Calculated properties

With vdW-DF-cx, we obtain for the neutral point defect V_Li in AuLiO (Cmme) (24-atom cell, from the pure elements) (remark: doubtful: it includes the strain energy of another functional's geometry) a formation energy of 3.4 eV.